{"compound": "Ti2NbSn", "space_group": "Ama2, No. 40", "system": "fixed Ti2VSn cell", "method": "PBEsol", "remark": "doubtful", "dimensionless electron–phonon coupling λ_el-ph": 1.303, "average distance an electron travels between collisions at room temperature [nm]": 0.923}
{"compound": "MgIn2Se4", "space_group": "I-42m", "system": "-0.8% biaxial strain in the (110) plane", "method": "PET-MAD-S 1.6 (machine-learned potential)", "volume [Å³ per atom]": 28}
{"compound": "SrZrF6", "space_group": "P312, No. 149", "method": "PET-MAD-S 1.6 (machine-learned potential)", "E_form [eV per atom]": -4.1}
{"compound": "CaPd3B", "space_group": "P4mm", "method": "AM05", "E_form [eV per atom]": -0.5}